Simulation summary

Crystal	Space group	Method	Result
Rb$_{3}$TlAt$_{4}$ (01$\bar{1}$5)	No. 166	r2SCAN+rVV10	surface energy per unit area 0.18 J/m^2
Mn2Fe5	P-1	r²SCAN	maximum on-site magnetic moment 3.58 Bohr magnetons; magnetization 1.73 T; Fermi-level spin polarization magnitude 28 %; FM stabilisation energy against the most favourable competing order -11 meV per magnetic atom